Simulation summary

## a regular As-As bond near the interface of Al2O3 on As-terminated In0.5Ga0.5As(001), 1.2 Å into the In0.5Ga0.5As from interface 2, the lower As-terminated (001) face of In0.5Ga0.5As against Al2O3, total charge 0, reaction: As-As + H2 → As-H + H-As
RPBE + transition-state theory with a kT/h prefactor results
remark: one path at one site in one model; a higher saddle may be missing; more than one step, with one saddle converged; not checked against measurements
log10(kf/s⁻¹) with zero-point energy correction at 125 °C: -2.1
log10(kf/s⁻¹) with zero-point energy correction at 400 °C: 4.3
base-10 logarithm of the reverse rate constant (s⁻¹) including zero-point energy at 125 °C: 1.0
base-10 logarithm of the reverse rate constant (s⁻¹) including zero-point energy at 400 °C: 6.1

## a shorted capacitor of polar (Pca21) Hf0.5Zr0.5O2 (001) between Si-ended CoSi2(001) electrodes, 8 cation planes thick, ordered alloy, fluorite-type CoSi2 strained to fit the film, abrupt single-domain model, polarization counted from cubic fluorite, with 1 O removed for each outermost cation at its top interface, at the top electrode
LDA on r2SCAN+rVV10 geometries results
remark: the same calculation in r2SCAN+rVV10 missed its lab check; the electrode is strained by up to 5.1%; includes any change in the interface's bonding
change in electron barrier height on polarisation reversal (pointing away from the electrode minus towards it): 0.87 eV

## methylated amorphous SiO2 (a model of SiOCH), with 2.8 Si-CH3 and 1.4 OH per nm², trimethoxy(propyl)silane adsorbed, 1.45 nm² cell, gas at 10 Pa
transition-state theory on HSE06-D3(BJ)//r2SCAN+rVV10 results
remark: not checked against measurements; one patch of a glass that a learned potential made; the slab may have a lower form
log10 θeq of the intact molecule at 250 °C, neglecting reactions: -5.7

## the gas-phase dissociative electron attachment e⁻ + Mo(PF3)4 → Mo(PF3)3⁻ + PF3
B2GP-PLYP-D3(BJ)//ωB97X-D3(BJ) results
remark: not checked against measurements
minimum energy thermochemically required for the reaction at 0 K: -0.10 eV

## single Sr atom on free-standing monolayer 1H-TaS2 with a single Ta vacancy
r2SCAN+rVV10 on rev-vdW-DF2 geometries results
remark: not checked against measurements; a trap on the path costs more to leave; the highest hop lies on one face, not in the crossing; noisy, as this method makes the sheet falsely magnetic
permeation barrier across the sheet, referenced to the landing site: 0.94 eV

## Ir5Sc2SiB2 in P4/mbm, #127, r²SCAN geometry
r2SCAN + Boltzmann transport with a constant relaxation time results
remark: this method missed its lab check on Hall coefficients for a constant mean free path; so anisotropic that a polycrystal's value can lie far from the mean
low-field ordinary Hall constant at 295 K for a field applied along the a direction (positive if hole-like): -1.74 ×10⁻¹⁰ m³/C
ordinary part of the weak-field Hall coefficient at 295 K for H//c (RH < 0 if electron-like): -24.9 ×10⁻¹⁰ m³/C
ordinary RH at 295 K (low-field limit, directional average, negative if electron-like): -9.45 ×10⁻¹⁰ m³/C

## amorphous indium gallium zinc oxide with an atomic ratio of In:Ga:Zn = 2:2:1, O atom (bonded to 1 In, 1 Ga and 1 Zn; 2.71 Å from the defect) at interstitial H (charge -1; as H on metal; nearest metals Ga at 1.6 Å, In at 2.5 Å, Zn at 3.3 Å, Zn at 3.3 Å and In at 3.3 Å)
HSE06 on r2SCAN geometries results
remark: such values missed their lab check; a learned potential made the glass; usually not the lowest form at this charge
¹⁷O QCC (C_Q): 5.32 MHz

## bare a-InGaZnO4, Si atom (in Cl2HSi; bonded to H and 2 Cl, and to O of the surface) of reacted SiHCl3 (split into Cl2HSi (on O and Zn) and Cl (on Ga)), θ = 0.86 nm⁻²
r2SCAN+rVV10 results
remark: one small patch, and a learned potential made the glass; other products may be lower
d(Si–H): 1.46 Å
smallest bonded Si–Cl distance: 2.02 Å
longest Si–Cl bond: 2.16 Å
adsorbate–substrate bond distance d(Si–O): 1.59 Å
vertical offset Δz from the highest non-H atom of the pre-adsorption surface: 0.9 Å

## gaseous N,N'-dimethylacetamidine (HMe-amd), C atom (bonded to 3 H and N; the lower in binding energy of 2 such), gas phase, single molecule
r2SCAN ΔSCF on r2SCAN+rVV10 geometries results
C 1s BE (vs. E_vac, one-point calibration to experiment): 290.86 eV
XPS chemical shift of C 1s vs. C bonded to 4 H in CH4(g): 0.02 eV
C 1s CLS in the initial-state approximation, relative to C bonded to 4 H in an isolated CH4 molecule: 0.65 eV
final-state relaxation contribution to the C 1s chemical shift from carbon bonded to 4 hydrogen atoms in the free CH4 molecule: -0.63 eV

## a-InGaO (In:Ga = 1:1), O atom (bonded to 3 Ga; 3.64 Å from the defect) at interstitial H (charge -1; as a hydroxyl; nearest metals Ga at 2.4 Å, Ga at 2.4 Å, Ga at 2.6 Å, In at 2.9 Å and In at 3.1 Å)
r²SCAN results
remark: not checked against measurements; a learned potential made the glass; it may ionize in a larger cell; metals trap two of the electrons, and in HSE06 such forms are almost never as stable as charge +1; includes a lasting rearrangement of the glass; without the cell's charged background, about 0.2 eV higher per unit of positive charge; with the core hole its sign may differ
ΔEB(O 1s, initial state) with respect to the pristine-film O average: -0.31 eV
initial-state chemical shift of the O 1s XPS binding energy from the same atom's defect-free value: -0.09 eV

## anatase TiO2 in I41/amd, Cr on Ti's site
DD-RSH-CAM results
remark: a charge may not be stable; this method missed its lab check on levels
zero-phonon line (ZPL) for electron capture at q = 0: 3.03 eV
Franck–Condon shift for electron capture at charge 0: 1.19 eV
average phonon energy for electron capture in charge state 0: 88 meV
Huang–Rhys factor S (lower bound, electron capture, q = 0): 13.5
classical activation energy for non-radiative electron capture by a centre of charge 0: 0.71 eV
Eem (radiative e⁻ capture, initial charge 0): 1.84 eV

## the reaction H2* → 2 H* on Ir(111) precovered with 3.1 acac per nm², 1.61 nm² cell, acac: acetylacetonate
optB88-vdW//rev-vdW-DF2 results
remark: not checked against measurements; an adsorbed state may be short-lived; only a state on top of the layer, and a chemisorbed one may have been missed; it may split as it lands; the layer rearranges into a lower form than its reference; the layer has a lower arrangement that the search missed; the search may have missed a lower arrangement of the layer
ΔE_rxn (species adsorbed separately): -0.53 eV

## borophosphosilicate glass with three B and two P to 14 Si (modelled as Si28B6P4O75), reaction P-O + NH3 → P-NH2 + H-O of one molecule with one P-O bond, at one 1.58 Å bond picked as typical, with the attacked P bonded to 4 O, and the leaving O to 1 B and 1 P at an angle of 140° to the bond
r2SCAN on r2SCAN+rVV10 geometries results
remark: not checked against measurements; the glass is a bond-switching model; other bonds change too
ΔE(free molecule + empty glass → pre-reaction complex): -0.52 eV

## amorphous In-Ga oxide (In:Ga = 1:2), Ga atom (neighbours O at 1.78, 1.95 and 1.97 Å; nearest metal Ga at 2.92 Å; 4.09 Å from the defect) with the most spin in its sphere at an O vacancy (charge +1; the missing O was bonded to 1 In and 2 Ga; nearest metals Ga at 1.7 Å, In at 1.9 Å, Ga at 2.3 Å, In at 2.7 Å and Ga at 3.5 Å)
LAK on r2SCAN geometries results
remark: not checked against measurements; a learned potential made the glass; the isotropic part lacks core polarization; this form is never the stable one in HSE06
isotropic hyperfine coupling a_iso of gallium-69: 2905 MHz
smallest-magnitude ⁶⁹Ga A-tensor principal value: 2832 MHz
intermediate-magnitude principal component of the gallium-69 hyperfine interaction: 2835 MHz
principal value of A(⁶⁹Ga) with the largest magnitude: 3050 MHz

## a-GaZnO (Ga:Zn = 1:5), O atom (neighbours Zn at 1.84 Å (which has 3 O), Zn at 1.89 Å (4 O), Zn at 1.94 Å (4 O); 2.89 Å from the defect) at an O vacancy (charge 0; the missing O was bonded to 1 Ga and 2 Zn; nearest metals Ga at 1.6 Å, Zn at 1.7 Å, Zn at 2.4 Å, Zn at 2.8 Å and Zn at 2.8 Å)
r²SCAN results
remark: such values missed their lab check; a learned potential made the glass
¹⁷O QCC (C_Q): 4.12 MHz
EFG asymmetry parameter η: 0.36

## the aqueous cleavage of the Si-O bond of Si(CH3)3-OSi(OH)3 (a cluster model of a silylated oxide or low-k film) by HF2⁻ with NH4⁺, 3 further explicit waters, etchant at 1 mol/L, its parts already together, direct path with no adduct
ωB97M-V/C-PCM//B3LYP-D4 results
remark: this method missed its lab check
Gibbs free energy of the reactant complex relative to the separated reactants at 25 °C: 15.8 kJ/mol
transition-state free energy relative to infinitely separated reactants at 25 °C (Si–F bond forms as Si–O bond breaks, with H transfer): 89.7 kJ/mol
free energy of the product complex with respect to the isolated reactants at 25 °C: 25.0 kJ/mol